DFT results

Q: What does HSE06 give for a C vacancy with added H near the interface of nitrided SiO2 on the polar faces of 4H-SiC (3.8 Å into 4H-SiC from interface 1, Si face (0001) of 4H-SiC against nitrided SiO2) (remark: one site in one model)?
A: The net spin polarization N↑ − N↓ in charge state +3 is 0.00 μ_B, the distance from the H atom to its nearest bonded neighbor, Si, in the +3 charge state is 1.688 angstrom and the IAO atomic charge of H for the defect in charge state +3 is -0.20 e.